{"formula": "ScPd4Au", "sg": "F-43m", "xc": "r2SCAN", "average volume per atom [Å³ per atom]": 16.6}